r2SCAN gives Ir5 V1 in P4/mmm a DOS near EF (about ±0.2 eV) of 0.833 states/eV per atom.
r2SCAN predicts that Ge2 Nb1 Ta1 Zr2 in Immm (-3% equibiaxial strain in (001)) has a DOS near EF (about ±0.2 eV) of 0.415 states/eV per atom, an energy difference ΔE with respect to the unstrained lattice of 37.45 meV/atom and an average in-plane normal stress (+ tensile, − compressive) of -11.40 GPa.
HSE12s+SOC gives Hf3 S1 in R-3c (same cell size and shape as Ti3S) a DOS near EF (about ±0.2 eV) of 0.335 states/eV per atom.
PBEsol+D3 gives Ga1 Hg1 S2 in I4/mcm a DOS near EF (about ±0.2 eV) of 0.302 states/eV per atom.
r2SCAN+D3(BJ)-ATM predicts that Al3 Cu1 Ru2 in Pm (same cell size and shape as Ag2CuAl3) has a DOS near EF (about ±0.2 eV) of 0.751 states/eV per atom.
r2SCAN+rVV10 gives Cr2 Mn1 in Cmcm (+0.8% equibiaxial strain in (010)) a DOS near EF (about ±0.2 eV) of 1.079 states/eV per atom, an energy difference ΔE with respect to the unstrained lattice of 2.190 meV/atom and an average in-plane normal stress (+ tensile, − compressive) of 3.890 GPa.
PBEsol predicts that Al2 Cu1 Pd1 in P4/mmm (same cell size and shape as PdCuZn2) has a DOS near EF (about ±0.2 eV) of 0.228 states/eV per atom and a mean carrier speed at the Fermi energy of 10.86 10⁵ m/s.
HSEsol predicts that B19 MoIr in Pmma has a DOS near EF (about ±0.2 eV) of 0.544 states/eV per atom and a mean carrier speed at the Fermi energy of 6.389 10⁵ m/s.
MS2 predicts that Ge1 Si1 in P63/mmc has a DOS near EF (about ±0.2 eV) of 0.330 states/eV per atom, a mean carrier speed at the Fermi energy of 12.00 10⁵ m/s and a total energy per atom referenced to the zinc-blende (B3) structure of 414.9 meV/atom.
AM05 gives F6 K3 Zn1 in P-1 a DOS near EF (about ±0.2 eV) of 1.009 states/eV per atom.
HSE06 predicts that B1 Ir4 Mg2 Sc2 in I4/mmm has a DOS near EF (about ±0.2 eV) of 0.164 states/eV per atom.
LDA gives C2 Ca1 Ru2 in Fddd a DOS near EF (about ±0.2 eV) of 0.205 states/eV per atom.
r2SCAN+SOC gives Y2SnC in R-3m a DOS near EF (about ±0.2 eV) of 0.280 states/eV per atom and a mean carrier speed at the Fermi energy of 6.471 10⁵ m/s.
WC predicts that Al2 Ge2 Y1 in P-3m1 has a DOS near EF (about ±0.2 eV) of 0.319 states/eV per atom.
PBEsol predicts that Ba2MgIn3 in Cm (-1.5% biaxial strain in the (001) plane) has a DOS near EF (about ±0.2 eV) of 0.570 states/eV per atom, an energy difference ΔE with respect to the unstrained lattice of 3.127 meV/atom and an average in-plane normal stress (+ tensile, − compressive) of -1.119 GPa.
LDA gives Ag1 In4 Ni1 in P4/mmm (P = 6 GPa) a DOS near EF (about ±0.2 eV) of 0.354 states/eV per atom.